Simulation summary

Q: What does PBEsol on HSE06 geometries give for As on Al's site in wurtzite AlN (P63mc) (charge -3, spin 1/2, about C1 symmetry, nucleus: N with 4 Al at 1.81 to 2.04 Å, 2.42 Å from the atom with the most spin) (remark: this charge is never the stable one)?
A: The isotropic ¹⁴N hyperfine coupling a is 4.83 MHz, the axial ¹⁴N hyperfine coupling b (A∥ = a + 2b) is 2.02 MHz, the quadrupole coupling eQVzz/h of ¹⁴N is 0.28 MHz and the net spin on the atom (in its Voronoi cell) is 0.041 electrons.

Task: estimate the PBE0-D3(BJ)//ωB97X-D3(BJ) result for the WH3 + H channel of gas-phase WH4 dissociation (remark: not checked against measurements).
Answer: bond dissociation energy at 0 K 2.82 eV

Q: What does rev-vdW-DF2 give for the reaction Mo(NH2)Cl* → Mo(NH)Cl* + H* on Mo/N-terminated β-Mo2N(001) (remark: this method missed its lab check; the program warned about an electronic state)?
A: The activation barrier from the adsorbed reactant is 1.13 eV.

Task: estimate the DFT (r2SCAN) result for the Ta-terminated rock-salt TaN(111) / bcc W(110) junction (listed from the bottom up, matched at 5:6 surface cells, strained by up to 1%, each crystal's close-packed rows turned from the last one's by 19°) (remark: an idealized interface).
Answer: net Bader charge per area of the lower TaN 2.6 e/nm² and net Bader charge per area of the upper W -2.6 e/nm²